DFT results

InGaZnO4 in a low-density amorphous state at 4.75 g/cm³, O atom (bonded to 1 In, 2 Ga and 1 Zn; 3.13 Å from the defect) at an O vacancy (charge 0; the missing O was bonded to 1 In, 1 Ga and 2 Zn; nearest metals Zn at 2.1 Å, Ga at 2.2 Å, In at 2.3 Å, Zn at 2.4 Å and Zn at 3.0 Å); HSE06 on r2SCAN geometries (remark: such values missed their lab check; a learned potential made the glass); quadrupole coupling C_Q of ¹⁷O -3.40 MHz